formula, symmetry, method, remark, magnetization M [μB per atom]
chalcopyrite CuBS2, -, DFT-HSE06, -, 0.00
rhombohedral Ca6La6ScAl12Hf6SbO48, R-3, r2SCANh, -, 0.00
cubic Cs2MgHgBr6, Fm-3m, r2SCAN+rVV10, -, 0.00
monoclinic ordered Sb2Te0.5Se2.5, P21, r2SCAN+rVV10, -, 0.00
monoclinic Sn4Ge4SeS7, P21, rev-vdW-DF2, -, 0.00
cubic PdSi2, Fm-3m, DFT-r2SCAN, -, 0.00
Ge4Se, Immm, DFT-r2SCAN, -, 0.00
orthorhombic AcMoO3, Pnma, r2SCAN+U, -, 0.00
cubic CaInSe2, Fd-3m, r2SCAN+rVV10, the magnetic order is undecided, 0.13
NaH, F-43m, DFT-r2SCAN, -, 0.00
Sc3Os3BeGe2, P-62m, DFT-r2SCAN, -, 0.00
rhombohedral Fe7CoAl2Si6, R-3m, DFT-r2SCAN, -, 0.00
KAl2GeAs, P63mc, r2SCAN+rVV10, -, 0.00
monoclinic Y9HgTaMo5O32, P2, DFT-PBEsol, -, 0.00
monoclinic Cs4CuCdSnAs, P21/m, DFT-r2SCAN, -, 0.00
trigonal Rh3Ge2, P-3m1, DFT-PBEsol, -, 0.00
Ho2HfO2N2, Pbam, DFT-r2SCAN, 4f moments left out, 0.00
ilmenite magnesium titanium trioxide, -, r2SCAN+U, -, 0.00
monoclinic Zr2CoNiGeSb, P21/m, DFT-r2SCAN, -, 0.00
tetragonal ZnSi2As2Te2, P-421m, DFT-HSE06, -, 0.00
monoclinic NaCu3Ti2O6, C2/m, r2SCAN+U, -, 0.00
tetragonal TlCuS, P4/nmm, r2SCAN+rVV10, -, 0.00
cubic Er3MgHg4, Im-3m, DFT (LDA), 4f moments left out, 0.00
rhombohedral potassium metaborate, R-3c, DFT-r2SCAN, -, 0.00
RaAg2GeS4, I222, DFT-r2SCAN, -, 0.00
orthorhombic WMoTe2S2, Pmma, r2SCAN+rVV10, -, 0.00
Ba2Si3O8, P21, DFT-r2SCAN, -, 0.00
orthorhombic Ag2GeTe2Se, Cmc21, r2SCAN+rVV10, -, 0.00
Sc2AlSi2, Immm, DFT-r2SCAN, -, 0.00
orthorhombic CuSbTeSe, Cmc21, DFT-HSE06, -, 0.00
hexagonal AuGaO2, P63/mmc, r2SCAN+rVV10, -, 0.00
hexagonal NbAl3B8, P6/mmm, DFT-r2SCAN, -, 0.00